First-principles data

| Formula | Space group | System | Theory | Remark | Result |
|---|---|---|---|---|---|
| Hf2InN | P63/mmc | temperature: 300, mass of: N, mass: 56.0 | Boltzmann equation in the hybrid HSE06, with N's mass set to 56 | without scattering by electrons; metallic, and in good metals electrons carry most of the heat; the lattice part leaves out scattering by electrons, so may be too high | mean lattice thermal conductivity at 300 K by the Boltzmann equation in HSE06, with one element's mass changed 15.38 W/(m K); lattice thermal conductivity in its best direction at 300 K by the Boltzmann equation in HSE06, with one element's mass changed 18.51 W/(m K); lattice thermal conductivity in its worst direction at 300 K by the Boltzmann equation in HSE06, with one element's mass changed 9.12 W/(m K); ratio of the best direction's lattice thermal conductivity to the worst's at 300 K by the Boltzmann equation in HSE06, with one element's mass changed 2.03; mean lattice thermal conductivity with one isotope of each element at 300 K by the Boltzmann equation in HSE06, with one element's mass changed 15.59 W/(m K); lattice thermal conductivity along a at 300 K by the Boltzmann equation in HSE06, with one element's mass changed 18.51 W/(m K) |
| ordered Ga0.5Al0.5Sb | P-4m2 | temperature: 300, grain: 20, mass of: Sb, mass: 74.9 | Boltzmann equation in the hybrid HSE06, with Sb's mass set to 74.9 | - | mean lattice thermal conductivity at 300 K by the Boltzmann equation in HSE06, with one element's mass changed 30.67 W/(m K); lattice thermal conductivity in its best direction at 300 K by the Boltzmann equation in HSE06, with one element's mass changed 31.88 W/(m K); lattice thermal conductivity in its worst direction at 300 K by the Boltzmann equation in HSE06, with one element's mass changed 28.25 W/(m K); ratio of the best direction's lattice thermal conductivity to the worst's at 300 K by the Boltzmann equation in HSE06, with one element's mass changed 1.13; mean lattice thermal conductivity with one isotope of each element at 300 K by the Boltzmann equation in HSE06, with one element's mass changed 31.31 W/(m K); mean width of the phonons, as a share of their frequency, at 300 K by the Boltzmann equation in HSE06, with one element's mass changed 0.43 % |
| Mg2HgTe3 | Cc | temperature: 300, mass of: Hg, mass: 65.4 | Boltzmann equation in the hybrid HSE06, with Hg's mass set to 65.4 | - | mean lattice thermal conductivity at 300 K by the Boltzmann equation in HSE06, with one element's mass changed 4.22 W/(m K); lattice thermal conductivity in its best direction at 300 K by the Boltzmann equation in HSE06, with one element's mass changed 4.42 W/(m K); lattice thermal conductivity in its worst direction at 300 K by the Boltzmann equation in HSE06, with one element's mass changed 3.99 W/(m K); ratio of the best direction's lattice thermal conductivity to the worst's at 300 K by the Boltzmann equation in HSE06, with one element's mass changed 1.11; mean lattice thermal conductivity with one isotope of each element at 300 K by the Boltzmann equation in HSE06, with one element's mass changed 4.27 W/(m K); mean width of the phonons, as a share of their frequency, at 300 K by the Boltzmann equation in HSE06, with one element's mass changed 1.79 % |
| Cd4OS3 | P-43m | temperature: 300, mass of: Cd, mass: 65.4 | Boltzmann equation in the hybrid HSE06, with Cd's mass set to 65.4 | - | mean lattice thermal conductivity at 300 K by the Boltzmann equation in HSE06, with one element's mass changed 9.44 W/(m K); lattice thermal conductivity in its best direction at 300 K by the Boltzmann equation in HSE06, with one element's mass changed 9.44 W/(m K); lattice thermal conductivity in its worst direction at 300 K by the Boltzmann equation in HSE06, with one element's mass changed 9.44 W/(m K); ratio of the best direction's lattice thermal conductivity to the worst's at 300 K by the Boltzmann equation in HSE06, with one element's mass changed 1.00; mean lattice thermal conductivity with one isotope of each element at 300 K by the Boltzmann equation in HSE06, with one element's mass changed 9.61 W/(m K); mean width of the phonons, as a share of their frequency, at 300 K by the Boltzmann equation in HSE06, with one element's mass changed 2.25 % |
| Ga4Al2O9 | C2/m | temperature: 300, mass of: Al, mass: 69.7 | Boltzmann equation in the hybrid HSE06, with Al's mass set to 69.7 | - | mean lattice thermal conductivity at 300 K by the Boltzmann equation in HSE06, with one element's mass changed 16.82 W/(m K); lattice thermal conductivity in its best direction at 300 K by the Boltzmann equation in HSE06, with one element's mass changed 20.02 W/(m K); lattice thermal conductivity in its worst direction at 300 K by the Boltzmann equation in HSE06, with one element's mass changed 13.92 W/(m K); ratio of the best direction's lattice thermal conductivity to the worst's at 300 K by the Boltzmann equation in HSE06, with one element's mass changed 1.44; mean lattice thermal conductivity with one isotope of each element at 300 K by the Boltzmann equation in HSE06, with one element's mass changed 16.92 W/(m K); mean width of the phonons, as a share of their frequency, at 300 K by the Boltzmann equation in HSE06, with one element's mass changed 1.26 % |
| CuGaSeS | I212121 | temperature: 300, mass of: Se, mass: 32.1 | Boltzmann equation in the hybrid HSE06, with Se's mass set to 32.1 | - | mean lattice thermal conductivity at 300 K by the Boltzmann equation in HSE06, with one element's mass changed 8.32 W/(m K); lattice thermal conductivity in its best direction at 300 K by the Boltzmann equation in HSE06, with one element's mass changed 8.80 W/(m K); lattice thermal conductivity in its worst direction at 300 K by the Boltzmann equation in HSE06, with one element's mass changed 7.98 W/(m K); ratio of the best direction's lattice thermal conductivity to the worst's at 300 K by the Boltzmann equation in HSE06, with one element's mass changed 1.10; mean lattice thermal conductivity with one isotope of each element at 300 K by the Boltzmann equation in HSE06, with one element's mass changed 8.37 W/(m K); mean width of the phonons, as a share of their frequency, at 300 K by the Boltzmann equation in HSE06, with one element's mass changed 3.22 % |
| chalcopyrite AgAlSe2 | I-42d | temperature: 300, mass of: Ag, mass: 6.9 | Boltzmann equation in the hybrid HSE06, with Ag's mass set to 6.9 | - | mean lattice thermal conductivity at 300 K by the Boltzmann equation in HSE06, with one element's mass changed 4.15 W/(m K); lattice thermal conductivity in its best direction at 300 K by the Boltzmann equation in HSE06, with one element's mass changed 4.23 W/(m K); lattice thermal conductivity in its worst direction at 300 K by the Boltzmann equation in HSE06, with one element's mass changed 4.01 W/(m K); ratio of the best direction's lattice thermal conductivity to the worst's at 300 K by the Boltzmann equation in HSE06, with one element's mass changed 1.05; mean lattice thermal conductivity with one isotope of each element at 300 K by the Boltzmann equation in HSE06, with one element's mass changed 4.24 W/(m K); mean width of the phonons, as a share of their frequency, at 300 K by the Boltzmann equation in HSE06, with one element's mass changed 4.66 % |
| dolomite-type SrSn(BO3)2 | - | temperature: 300, mass of: Sr, mass: 40.1 | Boltzmann equation in the hybrid HSE06, with Sr's mass set to 40.1 | - | mean lattice thermal conductivity at 300 K by the Boltzmann equation in HSE06, with one element's mass changed 8.33 W/(m K); lattice thermal conductivity in its best direction at 300 K by the Boltzmann equation in HSE06, with one element's mass changed 9.92 W/(m K); lattice thermal conductivity in its worst direction at 300 K by the Boltzmann equation in HSE06, with one element's mass changed 5.16 W/(m K); ratio of the best direction's lattice thermal conductivity to the worst's at 300 K by the Boltzmann equation in HSE06, with one element's mass changed 1.92; mean lattice thermal conductivity with one isotope of each element at 300 K by the Boltzmann equation in HSE06, with one element's mass changed 8.47 W/(m K); mean width of the phonons, as a share of their frequency, at 300 K by the Boltzmann equation in HSE06, with one element's mass changed 1.54 % |
| Cu2CdSnSe3S | Cm | temperature: 300, mass of: Se, mass: 32.1 | Boltzmann equation in the hybrid HSE06, with Se's mass set to 32.1 | - | mean lattice thermal conductivity at 300 K by the Boltzmann equation in HSE06, with one element's mass changed 5.93 W/(m K); lattice thermal conductivity in its best direction at 300 K by the Boltzmann equation in HSE06, with one element's mass changed 6.46 W/(m K); lattice thermal conductivity in its worst direction at 300 K by the Boltzmann equation in HSE06, with one element's mass changed 5.46 W/(m K); ratio of the best direction's lattice thermal conductivity to the worst's at 300 K by the Boltzmann equation in HSE06, with one element's mass changed 1.18; mean lattice thermal conductivity with one isotope of each element at 300 K by the Boltzmann equation in HSE06, with one element's mass changed 6.01 W/(m K); mean width of the phonons, as a share of their frequency, at 300 K by the Boltzmann equation in HSE06, with one element's mass changed 2.12 % |
| zircon-type hafnium(IV) silicate | - | temperature: 300, grain: 20, mass of: Hf, mass: 28.1 | Boltzmann equation in the hybrid HSE06, with Hf's mass set to 28.1 | - | mean lattice thermal conductivity at 300 K by the Boltzmann equation in HSE06, with one element's mass changed 31.66 W/(m K); lattice thermal conductivity in its best direction at 300 K by the Boltzmann equation in HSE06, with one element's mass changed 37.13 W/(m K); lattice thermal conductivity in its worst direction at 300 K by the Boltzmann equation in HSE06, with one element's mass changed 28.92 W/(m K); ratio of the best direction's lattice thermal conductivity to the worst's at 300 K by the Boltzmann equation in HSE06, with one element's mass changed 1.28; mean lattice thermal conductivity with one isotope of each element at 300 K by the Boltzmann equation in HSE06, with one element's mass changed 31.83 W/(m K); mean width of the phonons, as a share of their frequency, at 300 K by the Boltzmann equation in HSE06, with one element's mass changed 0.75 % |
| Mg4VO5 | C2/m | temperature: 300, mass of: V, mass: 24.3 | Boltzmann equation in the hybrid HSE06, with V's mass set to 24.3 | without scattering by spins | mean lattice thermal conductivity at 300 K by the Boltzmann equation in HSE06, with one element's mass changed 32.47 W/(m K); lattice thermal conductivity in its best direction at 300 K by the Boltzmann equation in HSE06, with one element's mass changed 37.34 W/(m K); lattice thermal conductivity in its worst direction at 300 K by the Boltzmann equation in HSE06, with one element's mass changed 26.88 W/(m K); ratio of the best direction's lattice thermal conductivity to the worst's at 300 K by the Boltzmann equation in HSE06, with one element's mass changed 1.39; mean lattice thermal conductivity with one isotope of each element at 300 K by the Boltzmann equation in HSE06, with one element's mass changed 35.04 W/(m K); lattice thermal conductivity along a at 300 K by the Boltzmann equation in HSE06, with one element's mass changed 32.42 W/(m K) |
| NaScSnO4 | Pmc21 | temperature: 300, mass of: Sc, mass: 118.7 | Boltzmann equation in the hybrid HSE06, with Sc's mass set to 118.7 | - | mean lattice thermal conductivity at 300 K by the Boltzmann equation in HSE06, with one element's mass changed 6.54 W/(m K); lattice thermal conductivity in its best direction at 300 K by the Boltzmann equation in HSE06, with one element's mass changed 11.66 W/(m K); lattice thermal conductivity in its worst direction at 300 K by the Boltzmann equation in HSE06, with one element's mass changed 3.76 W/(m K); ratio of the best direction's lattice thermal conductivity to the worst's at 300 K by the Boltzmann equation in HSE06, with one element's mass changed 3.10; mean lattice thermal conductivity with one isotope of each element at 300 K by the Boltzmann equation in HSE06, with one element's mass changed 6.57 W/(m K); mean width of the phonons, as a share of their frequency, at 300 K by the Boltzmann equation in HSE06, with one element's mass changed 1.91 % |